Computed values

ordered Hf0.5Zr0.5TiSb(114) surface (I4mm) | PBEsol | surface energy σ 1.65 J/m2
Nb2CuAl3 (P4332), (331) surface | r2SCAN | surface energy σ 2.35 J/m2
Mn3Co4Ga (I4/mmm), (114) surface | r2SCAN | surface energy σ 2.25 J/m2
CaZnTeS (P3m1), (11-20) surface | r2SCAN | surface energy σ 0.36 J/m2
sodium boride (NaB6) (Pm-3m), (110) surface plane | PBEsol | surface energy σ 1.82 J/m2
intermetallic CoPtSn4(100) surface (P4/mmm), spin-paired calculation | r2SCAN | surface energy σ 0.83 J/m2
Cs2O11Sb4(20-1) surface (C2/m) | r2SCAN | surface energy σ 0.71 J/m2
SSbSm(203) surface (P4/nmm) | r2SCAN | surface energy σ 0.59 J/m2